First-principles data

Ru2LaSb2 (P4/nmm), neutral Ru monovacancy (5-fold site), supercell size: 30 atoms by HSE06 hybrid DFT => density of states within about 0.4 eV of the Fermi level 0.436 states/eV per atom
KLa2TaO6 (R3), W substituting for Ta, 1 in 4 by HSE06 hybrid DFT => substitution energy 3.80 eV